Q: What does HSE06-D3(BJ)//r2SCAN+rVV10 give for the reaction O-Zr(OMe)3* + H2O → O-Zr(OH)(OMe)2* + MeOH (co-reactant's ligand exchange; following O-H* + Zr(OMe)4 → O-Zr(OMe)3* + MeOH; the grafted Zr is bonded to two O of the surface) on hydroxylated ZrO2(-111) of the monoclinic phase, with 4.5 bridging OH groups per nm² (in-plane supercell area of 1.33 nm²)?
A: The theoretical thin-slab band gap including surface states before the reaction is 5.54 eV, the E_HOMO − E_vac of the slab before the reaction step is -6.83 eV, the lowest unoccupied eigenvalue of the slab prior to the step (E_vac = 0) is -1.29 eV, the theoretical thin-slab band gap with surface states for the activated complex is 5.54 eV, the theoretical post-reaction bandgap of the thin slab with surface states included and any volatile product desorbed is 5.54 eV and the vacuum-referenced highest occupied level of the reacted slab once any volatile product has desorbed is -6.84 eV.

Q: What does finite-field PBEsol give for those unreacted O-H bonds that were held in place (15 per cell) around the step O-H* + Hf(MeCp)2Me(OMe) → O-Hf(MeCp)2(OMe)* + CH4 on hydroxylated α-Al2O3(0001), with 15.3 bridging OH per nm² (1.4 nm² cell) (remark: not checked against measurements; each bond is taken as a local mode)?
A: The ΣI_IR of their stretches (before the step, E ∥ surface normal) is 89 km/mol.

Q: What does PBEsol on r2SCAN geometries give for In interstitial in a-CaMgSi2O6 (charge state 0, ground-state site in each structural model, averaged over models) (remark: not checked against measurements; a learned potential made the glass)?
A: The E_sol (ref. bulk In) is 2.59 eV and the insertion energy relative to an isolated In atom is -0.13 eV.

Task: estimate the HSE06 ΔSCF on r2SCAN geometries result for an O atom (neighbours Ga at 1.88 Å (which has 4 O), Ga at 1.89 Å (5 O), Ga at 1.92 Å (4 O); 2.36 Å from the defect) at interstitial H (charge -1; as H on metal; nearest metals Ga at 1.7 Å, Ga at 2.0 Å, In at 3.1 Å, In at 3.1 Å and In at 3.3 Å) in amorphous In-Ga oxide (In:Ga = 1:1) (remark: not checked against measurements; a learned potential made the glass; usually not the lowest form at this charge; without the cell's charged background, about 0.2 eV higher per unit of positive charge).
Answer: EB(O 1s) − ⟨EB(O 1s, defect-free film)⟩ 0.34 eV

Q: What does HSE06 ΔSCF on r2SCAN+rVV10 geometries give for a Cl atom (bonded to 2 Hf of the surface) of reacted WCl6 (split into Cl5W (on Hf and O) and Cl (on Hf)) on clean (-111)-oriented monoclinic HfO2 surface (surface concentration Γ = 0.76 nm⁻²) (remark: its lab check passed, but had no case like this; other products may be lower)?
A: The Cl 2p3/2 BE (vs. E_vac of the adsorbate-free surface, one-point calibration to experiment) is 203.78 eV.

Q: What does DFT-HSE06 give for Li on Zn's site next to N on O's site in wurtzite ZnO [P63mc] (in its lowest form at each charge) (remark: not checked against measurements)?
A: The relaxation volume ΔV_rel of the -1 charge state, Fermi energy at the valence band edge is -0.6 Å^3, the Ω_rel for q = -1 with EF at the conduction-band minimum is -3.2 Å^3, the biaxial strain coefficient of the formation energy ((001) plane, tensile strain positive) in charge state -1, Fermi energy at the valence-band maximum is -8 meV/% and the rate of change of formation energy with axial tensile strain, stress applied along [100] only, charge -1, electron chemical potential at the valence band maximum is -2 meV/%.

Q: What does rev-vdW-DF2 give for the band of the antisymmetric deformation of CH3 bonded to In (mixed with the antisymmetric deformation of CH3 bonded to Ru; 4 modes per cell) at the reacting site after the step InMe3 → InMe2* + Me* on Ru(0001), with a quarter layer of O in hcp hollows (2×2) (1.0 nm² cell) (remark: not checked against measurements; the product may have lower forms)?
A: The infrared intensity I⊥ (per cell, field perpendicular to the surface plane) is 1.6 km/mol.

Q: What does LC-ωPBE-D3(BJ)/SMD//B3LYP-D4 give for the aqueous oxidation of the Si-Si bond of SiF3-SiH2CH3 (a cluster model of carbon-doped silicon) by H2O2 (extra explicit H2O: 3, etchant: 1 mol/L, reaction type: multistep oxidation) (remark: this method missed its lab check; the change with temperature is unreliable)?
A: The base-10 logarithm of the per-bond Eyring rate in s⁻¹ at 80 °C and an etchant concentration of 1 mol L⁻¹ is -1.7.

Q: What does DFT-HSE06 give for Mn replacing Si (MnSi) in zinc blende SiGe (an ordered alloy, charge -1, spin 2, about Cs symmetry, nucleus: Si with 4 Ge at 2.39 to 2.41 Å, 3.94 Å from the atom with the most spin, mean of 2 alike) (remark: may be spin-contaminated; the isotropic part lacks core polarization)?
A: The isotropic hyperfine constant a(²⁹Si) is -4.10 MHz and the b(²⁹Si) (A∥ = a + 2b) is 0.26 MHz.

Task: estimate the PBEsol (partly with r2SCAN force constants) + T-matrix and Boltzmann transport result for Se replacing O (SeO) in rutile SnO2 [P42/mnm, #136] (neutral, Se relaxed off-center, defect concentration 1 × 10²⁰ cm⁻³, 300 K, RTA) (remark: the same calculation in r2SCAN missed its lab check).
Answer: phonon frequency at 50% cumulative lattice thermal conductivity 2.5 THz and cutoff phonon mean free path for 50% accumulation of κ_lat 50 nm

Task: estimate the RPBE ΔSCF on r2SCAN+rVV10 geometries result for a surface Co atom (bonded to 9 Co, and to Cl and W of the adsorbate; 0.1 Å above the adsorbate-free surface's top heavy atom; one of 4 alike) beside reacted WCl6 (split into Cl4W (on Co) and 2 × Cl (on Co)) on pristine cobalt (0001) substrate (surface concentration Γ = 1.19 nm⁻²) (remark: its lab check passed, but had no case like this; other products may be lower; about the mean of a spin-split line).
Answer: Co 2p3/2 core-level shift with respect to the substrate line -0.21 eV

Task: estimate the HSE06 ΔSCF on r2SCAN geometries result for Al replacing Mg neighboring N replacing O (AlMg–NO) in MgO [Fm-3m, #225] (charge 0, atom: Al with 1 N at 1.90 Å and 5 O at 2.02 to 2.06 Å, part of the defect) (remark: such values missed their lab check, which had only other elements).
Answer: Al 2p XPS chemical shift vs. Al on the Mg site (q = +1) -0.95 eV

Task: estimate the r2SCAN+rVV10 result for a shorted capacitor of polar (Pca21) ZrO2 (001) between Ti-ended TiN(111) electrodes (8 cation planes thick, rock-salt TiN strained to fit the film, abrupt single-domain model, polarization counted from cubic fluorite, with 1 O added for each outermost cation at its top interface, polarized toward the top interface, at the interface that the polarization points toward) (remark: not checked against measurements; the film reconstructed here).
Answer: interfacial separation (outermost film cations to first electrode plane) 2.84 Å, electrode rumpling (first atomic layer) 0.11 Å, Bader charge summed over the near half of the electrode, per interface area 10.04 e/nm², ⟨q_Bader⟩ of the film's outermost O atoms -1.38 e and furthest extent of the film's oxygen beyond its last cation layer towards the electrode 1.75 Å

Q: What does DFT-HSE06 give for B on Se's site in Zn4SeS3 [P-43m] (an ordered alloy)?
A: The distance between B and its nearest neighbor S in the +5 charge state is 1.83 Å, the displacement of B from the lattice site in charge state +5 is 2.80 Å, the distance between B and its nearest neighbor S in the +3 charge state is 1.85 Å, the displacement of B from the lattice site in charge state +3 is 2.33 Å, the distance between B and its nearest neighbor S in the +1 charge state is 1.88 Å and the displacement of B from the lattice site in charge state +1 is 1.28 Å.

Q: What does rev-vdW-DF2 give for an ordered monolayer of the thiol C18H38S (R-SH → RS* + ½ H2, R = octadecyl) on bare CoSi2(111), ending in a Si-Co-Si trilayer (remark: not checked against measurements; a small difference, which magnifies errors)?
A: The differential reaction energy per molecule from 3.28 to 4.10 molecules/nm² (negative = favorable) is -2.4 eV and the differential reaction energy per molecule from 4.10 to 5.47 molecules/nm² (negative = favorable) is 2.7 eV.

Q: What does DFT-r2SCAN give for TiSi2 [Cmcm, #63] (C49 structure, axes a < c < b, uniaxial tension along [010], other stresses relaxed)?
A: The strain energy at 1% tensile strain is 0.8 meV/atom, the strain energy at 2.5% tensile strain is 4.6 meV/atom, the strain energy at 5% tensile strain is 17.4 meV/atom, the strain energy at 7.5% tensile strain is 37.1 meV/atom, the strain energy at 10% tensile strain is 62.9 meV/atom and the strain energy at 12.5% tensile strain is 94.0 meV/atom.